{"formula": "Zr₃V₅Bi", "sg": "Ama2", "xc": "r2SCAN", "mass per unit volume [g/cm^3]": 7.39, "decomposition energy (negative if stable) [meV/atom]": 93, "cohesive energy Ec [eV per atom]": 4.80, "density of states at the Fermi level [per eV per atom]": 0.91}
{"formula": "Cu₂ZnMn(AsO₄)₂", "sg": "C2/m", "xc": "HSEsol", "atomic volume [Å³/atom]": 11.1}